DFT results

We ran r²SCAN on SrPd4Te2 (P4_2/mnm) and found that its average volume per atom is 20.5 Å³/atom. When CoRh2Zn (Fm-3m) is calculated with r²SCAN, the real part of the relative permittivity at 633 nm is -11 and the imaginary dielectric function ε2(633 nm) is 30. When Mg8Ir2Zn (C2/m) is calculated with r²SCAN, the B0 is 64 GPa. We ran r2SCAN with spin–orbit coupling on Na2TiGeO5 (P4/nmm) and found that its band gap Eg including spin-orbit coupling (r2SCAN) is 3.86 eV.